Computed values

YInN2 (Pmmm, orthorhombic) by SevenNet-l3i5 (machine-learned potential) -> bulk modulus B_0 158 GPa
elemental tantalum (Ta) (Pm-3n, cubic) by HSE (remark: doubtful: the average over energy may be far from the value at the Fermi level itself, and can even change the other way) -> DOS near E_F (about ±0.4 eV) 0.570 states/eV per atom
KLaTi2O6 (P4/mmm, tetragonal), O-site N (site 3 of 3), 1 in every 24 substituted by GGA-PBEsol -> substitutional energy 5.43 eV
LaFI2, La-site Bi in a sheet, 1 in every 9 substituted by r²SCAN -> calculated largest E_g near the Fermi energy 3.136 eV, calculated energy separation between the highest filled and lowest empty states 3.136 eV
SnTiO3 (P-1), Ga substituting for Ti, 1 in 6 by rVV10 (remark: doubtful: it relaxed to a cell whose proportions differ from the given one's by over 8%) -> substitutional energy 5.03 eV
Pt2CuIn4 (R-3m), (11-20) surface, 4.3 Å film by LDA (remark: doubtful: it includes the strain energy of another functional's geometry) -> surface formation energy 1.18 J/m²
Y2Sc4InN7 (Imm2, orthorhombic), neutral N-site vacancy (site 1 of 7), 28-atom supercell, elemental reference states by r2SCAN+SOC (remark: doubtful: it includes the strain energy of another functional's geometry) -> formation energy E_f 2.75 eV
ordered Ge0.5SiSn0.5C (Pmm2, orthorhombic), C-site N (next to 4 Si), 1 in every 8 substituted by GGA-PBEsol -> substitutional energy -0.71 eV
SnPt4Se10 (P-3m1, trigonal), Se-site S (site 5 of 5), S doping level: 2.5% by OFR2 (remark: doubtful: differences from other cells or methods may come from unequal k-meshes, smearings or other settings) -> DOS near E_F (about ±0.4 eV) 0.176 states/eV per atom
UCo (I213) by r²SCAN -> cell length a 6.260 Å [experiment: a = 6.355 Å (UCo type, bcc)]
Mn2Rh3Si(010) surface (Cmmm, orthorhombic), slab thickness = 18.9 Å by HSE -> net spin moment 1.61 μB/atom
SrIn6Ga2 (P4/mmm, tetragonal), Ga-site Zn, 1 in every 8 substituted by vdW-DF2 -> DOS near E_F (about ±0.4 eV) 0.460 states/eV per atom
Mg6Cd9Bi2Se13 (P1, triclinic), closely spaced dopants by BEEF-vdW (remark: doubtful: it includes the strain energy of another functional's geometry) -> energy change ΔE on forming the pair from isolated defects -0.831 eV
elemental iodine (I) (C2, monoclinic) by r2SCAN0 -> calculated largest E_g near the Fermi energy 2.339 eV, calculated energy separation between the highest filled and lowest empty states 2.339 eV [experiment: I2 (orthorhombic): band gap 1.3 eV (approximate value)]
PtSbTe(001) surface (P213, cubic), slab thickness = 6.5 Å by HSE -> electron work function 4.67 eV
Sn3Si4C3 (P1, triclinic), neutral C-site vacancy (site 3 of 3), supercell of 30 atoms by GGA-PBEsol -> DOS near E_F (about ±0.4 eV) 0.263 states/eV per atom
SrSbO2Cl(110) surface (P21/m, monoclinic), slab thickness = 10.5 Å by HSE -> calculated E_gap 4.28 eV
Mg2CdY3PtCu2 (Amm2, orthorhombic) by MS-B86bl -> formation energy per atom -0.47 eV per atom
Rb2K2OBr2 (I4/mmm) by HISS (remark: doubtful) -> directional harmonic mean hole mass ⟨1/m_h*⟩⁻¹ 1.726 m0
Mn2RuC6N6 (P-31m, trigonal) by HSE -> cell length a 6.110 Å, cell length c 6.689 Å
SrCu2Sn(11-20) surface (R-3m, rhombohedral), slab thickness = 8.9 Å by WC -> DOS near E_F (about ±0.2 eV) 0.366 states/eV per atom
YCuO3(010) surface (Pbcm, orthorhombic), slab thickness = 6.1 Å by r2SCAN+rVV10 -> E_vac − E_CBM 4.87 eV
Zr4Co3Rh3Ni6 (Fmmm, orthorhombic) by r²SCAN (remark: doubtful: it includes the strain energy of another functional's geometry) -> formation energy per atom -0.42 eV per atom
Sc5Sb4S(110) surface (I4/mmm, tetragonal), slab thickness = 8.6 Å by GGA-PBEsol -> surface formation energy 0.58 J/m²